Simulation summary

Crystal  Symmetry  System  Functional  Result
ZrHgS2  R-3m  -  optB88-vdW  calculated gap between filled and empty levels 0.067 eV
cubic Sc2O3  -  bromine atom occupying an oxygen lattice site (Br_O), 1 out of 24  r²SCAN+D3(BJ)-ATM  net spin moment of the cell 1 μB; largest spin moment on one atom 0.160 μB
CaYIr2Ga  C2  neutral Ca-on-Y antisite, 35-atom cell  r2SCAN  largest shift of a host atom 0.080 Å
ordered CdS0.6Se0.4  Cm  arsenic atom occupying a sulfur lattice site (As_S) (site 1 of 2), 1 out of 9  r²SCAN+rVV10  substitution energy 2.6 eV
(11-20) CsMoTeO6 surface  P312  t_film = 8.0 Å  r2SCAN  work function 5.8 eV
Ag2CdSiS3Te  Cm  -  PET-OMat-S (machine-learned potential)  volume 25 Å³/atom
ordered Cd0.6Zn0.2Hg0.2Se0.2Te0.8  Pm  -  Stillinger-Weber (force field)  shear modulus (Hill average) 20.30 GPa; Young's modulus (Hill average) 53.16 GPa; highest zone-centre vibration of the computed cell 258.2 cm⁻¹; energy of mixing from Cd3Hg2SeTe4 and Cd3Zn2SeTe4 in the R3m structure -0.111 meV/atom; Poisson's ratio (Hill average) 0.309; longitudinal speed of sound in a polycrystal 3.418 km/s
fluorite-type CoSi2  Fm-3m  cadmium atom occupying a silicon lattice site (Cd_Si), x_Cd = 25%  optB88-vdW  density of states within about 0.4 eV of the Fermi level 0.593 states/eV per atom